Computed values

r2SCAN run on Cu5Sn4 (P21/c) finished: states at the Fermi level per eV per atom of its element (Cu 3d) = 0.098, states at the Fermi level per eV per atom of its element (Sn 5s) = 0.11, states at the Fermi level per eV per atom of its element (Sn 5p) = 0.39
r2SCAN run on tetragonal Pd5BiTe (palladium bismuth telluride) (P4/mmm, tetragonal) finished: mean interband ε2 from 800 to 2500 nm = 27
r2SCAN run on tetragonal intermetallic DyAu2Al2 (P4/nmm, tetragonal) finished: volume = 19.4 Å³/atom
r2SCAN run on SrZn3Ga (I4mm) finished: bulk modulus = 58 GPa
r2SCAN run on trigonal KNaPbF6 (potassium sodium lead fluoride) (P-31c, trigonal) finished: nearest neighbours (Pb–F) = 2.08 Å, nearest neighbours (Na–F) = 2.30 Å, nearest neighbours (K–F) = 2.67 Å
r2SCAN run on hexagonal intermetallic Cu6ZnAl (P-6m2, hexagonal) finished: volume = 12.0 Å³/atom
r2SCAN run on cubic Na6CdCl8 (sodium cadmium chloride) (Fm-3m, cubic) finished: bulk over shear modulus = 1.62, longitudinal sound speed = 4.08 km/s, transverse sound speed = 2.38 km/s, mean sound speed = 2.64 km/s, Debye temperature = 274 K, minimum lattice thermal conductivity = 0.60 W/(m K)
r2SCAN run on Nb2Ni3Ir3 (Pmmm) finished: nearest neighbours (Ni–Ir) = 2.62 Å, nearest neighbours (Nb–Ni) = 2.64 Å
r2SCAN+U run on monoclinic Li4CrMoO6 (lithium chromium molybdenum oxide) (C2, monoclinic) finished: nearest neighbours (Mo–O) = 1.91 Å, nearest neighbours (Cr–O) = 1.98 Å, nearest neighbours (Li–O) = 2.03 Å
r2SCAN+rVV10 run on triclinic C13H14N2O2 (P-1, triclinic) finished: energy of formation = -0.15 eV/atom
r2SCAN+rVV10 run on monoclinic C8H8BrClO (P21/c, monoclinic) finished: energy above hull = 199 meV/atom, cohesive energy = 4.68 eV/atom, density = 1.86 g/cm³
r2SCAN+U run on trigonal NiInGaF6 (nickel indium gallium fluoride) (P312, trigonal) finished: electron density of states mass = 4.2 m_e, effective density of conduction states at 300 K = 2.1e+20 per cm³, distance to the next conduction band of its spin = 0.09 eV, distance to the conduction bottom of the other spin = 0.37 eV, hole mass = 1.7 m_e, hole density of states mass = 1.7 m_e
r2SCAN run on NiRu2Ir6 (C2/m) finished: energy of formation = -0.01 eV/atom
r2SCAN run on tetragonal Ca4As2N (I4/mmm, tetragonal) finished: states at the Fermi level per eV per atom of its element (Ca 3d) = 0.13, states at the Fermi level per eV per atom of its element (As 4s) = 0.004, states at the Fermi level per eV per atom of its element (As 4p) = 0.86, states at the Fermi level per eV per atom of its element (N 2p) = 0.69
r2SCAN run on hexagonal intermetallic Ni6GaSn (P-6m2, hexagonal) finished: field gradient Vzz (Ga) = -1.20 ×10²¹ V/m², field gradient's asymmetry (Ga) = 0.23, quadrupole coupling size (Ga) = 4.96 MHz, highest NQR line (Ga) = 2.50 MHz, field gradient Vzz (Sn) = -1.10 ×10²¹ V/m², field gradient's asymmetry (Sn) = 0.42
r2SCAN+rVV10 run on triclinic C18H14BrNO2S (P-1, triclinic) finished: volume = 10.3 Å³/atom
r2SCAN shifted to the HSE06 gap run on Pb4Sn3WO13 (R3m) finished: refractive index at 589 nm (across c) = 2.47, refractive index at 589 nm (along c) = 2.38
r2SCAN run on monoclinic Sm2RuGe2 (samarium ruthenium germanide) (C2/m, monoclinic) finished: colour CIELAB (L*) = 72, colour CIELAB (a*) = 1, colour CIELAB (b*) = 0.00, colour CIELAB (C*) = 1
r2SCAN run on cubic intermetallic Zr6PtBi (Pm-3, cubic) finished: elastic constant (C11) = 226 GPa, elastic constant (C12) = 65.0 GPa, elastic constant (C44) = 45.2 GPa
r2SCAN run on tetragonal Ca2Pd3ZnSi4 (calcium palladium zinc silicide) (P-4m2, tetragonal) finished: permittivity at 633 nm (ε1) = -9.0, permittivity at 633 nm (ε2) = 10
r2SCAN run on tetragonal intermetallic Sc2NiGa8 (P4/mmm, tetragonal) finished: absorption of a small sphere in water (400 to 700 nm) = 10 μm²/μm³, absorption of a small sphere in water (700 to 1350 nm) = 4.2 μm²/μm³
r2SCAN+U run on FeInGaO4 (Imma) finished: mean electron mass = 0.29 m_e
r2SCAN run on tetragonal intermetallic TaCo2Ni (I-4m2, tetragonal) finished: magnetisation = 0.50 T, spin polarisation at Fermi level = -33 %
r2SCAN+rVV10 run on C13H10ClNO (P-1) finished: energy of formation = -0.11 eV/atom
r2SCAN run on triclinic Ag4P3Se4 (P-1, triclinic) finished: elastic constant (C45) = -1.2 GPa, elastic constant (C46) = -2.0 GPa, elastic constant (C56) = 0.6 GPa
r2SCAN run on tetragonal intermetallic LuAu4 (I4/m, tetragonal) finished: interband ε2 (0.5 eV) = 12, interband ε2 (0.75 eV) = 10, interband ε2 (1 eV) = 16, interband ε2 (1.25 eV) = 30, interband ε2 (1.5 eV) = 37, interband ε2 (2 eV) = 24
r2SCAN run on orthorhombic intermetallic ZrPd3Au4 (Immm, orthorhombic) finished: mean Bader basin volume (Zr) = 12.3 Å³, mean Bader basin volume (Pd) = 16.4 Å³, mean Bader basin volume (Au) = 18.3 Å³
r2SCAN+rVV10 run on tetragonal BiTlOSe (P4/nmm, tetragonal) finished: energy of formation = -0.83 eV/atom
r2SCAN run on Sr2CuAu3Ge4 (P-4m2) finished: states at Fermi level with spin-orbit coupling = 0.35 per eV per atom
r2SCAN run on TaW (C2/m) finished: electrons per atom (filled shells, Ta 5d) = 4.0, band centre from the Fermi level (filled shells, Ta 5d) = -2.02 eV, electrons per atom (filled shells, W 5d) = 5.0, band centre from the Fermi level (filled shells, W 5d) = -2.30 eV
r2SCAN run on orthorhombic intermetallic V2RuGa (Immm, orthorhombic) finished: permittivity at 633 nm (ε1) = 7.7, permittivity at 633 nm (ε2) = 28
r2SCAN run on tetragonal ScNi2Ge2 (scandium nickel germanide) (P4/nmm, tetragonal) finished: resistivity times mean free path along worst axis = 13.1 ×10⁻¹⁶ Ω m²